Calculated properties

optB88-vdW on rev-vdW-DF2 geometries run on bare Cu(111), ordered monolayer of the alcohol C12H26O (R-OH → RO* + ½ H2, R = dodecyl), 3.64 molecules per nm², 1 per cell (remark: this kind of calculation missed its lab check; such changes were mostly too negative; noisy by about 0.05 eV) finished: work function change upon coating = -1.47 eV
ωB97M-V/SMD//B3LYP-D4 run on aqueous cleavage of the Si-H bond of Si(OSiH3)3-H (a cluster model of silicon's native oxide) by HO2⁻ (keeping its O-O bond), associative pathway, 3 additional explicit waters, etchant concentration 1 mol/L (remark: this method missed its lab check) finished: electronic energy of the entrance-channel complex relative to the separated-reactant asymptote = -33.0 kJ/mol, ΔE_elec of TS1 (Si-O formation) vs. separated reactants = -27.0 kJ/mol, electronic energy of INT (adduct) relative to infinitely separated reactants = -75.7 kJ/mol, electronic energy of the second transition state (Si–H bond breaking with hydrogen transfer) with respect to the isolated reactants = -11.8 kJ/mol, E_elec(PC) rel. to isolated reactants = -110.0 kJ/mol